Calculated properties

At the r²SCAN level, the (0 0 1) surface of gold thorium nitride AuThN [P4/nmm] shows a surface energy of 0.64 J/m².
According to r2SCAN+rVV10, the copper indium telluride(1 1 1) surface [I-42d] (remark: may be polar) has a surface energy of 0.56 J/m².
According to r²SCAN, the (20-23) surface of hafnium gallium nitride Hf2Ga2N [P6_3/mmc] has a surface energy of 1.52 J/m².
At the r²SCAN level, the (11-20) surface of tungsten carbide W26C27 [P-6m2] shows a surface energy of 3.73 J/m².